First-principles data

When a SrZn2As2(10-11)/calcium selenide (100) stack is calculated with r2SCAN+rVV10 with HSE06 band edges, the valence band offset (SrZn2As2 relative to CaSe) is 1.53 eV and the conduction band offset (SrZn2As2 relative to CaSe) is -0.22 eV.